Calculated properties

Calculations on BaAtF (P4/nmm) with r²SCAN+rVV10 yield a field gradient Vzz (Ba) of 7.79 ×10²¹ V/m², a field gradient's asymmetry (Ba) of 0.00, a quadrupole coupling size (Ba) of 44.4 MHz, a highest NQR line (Ba) of 22.2 MHz, a field gradient Vzz (At) of 0.049 ×10²¹ V/m² and a field gradient's asymmetry (At) of 0.00.
Calculations on Ca2Cr3O8 (P-1) with r²SCAN+U yield a mean Bader charge (Ca) of 1.62 e, a mean Bader charge (Cr) of 2.06 e and a mean Bader charge (O) of -1.18 e.
With DFT (r2SCAN), we obtain for SnNb3Se6 (P6_3/mcm) a calculated band gap with spin-orbit coupling of 0.00 eV.
Calculations on Li6Pb2O7 (P-1) with DFT (r2SCAN) yield a distance to the next valence band of 0.01 eV.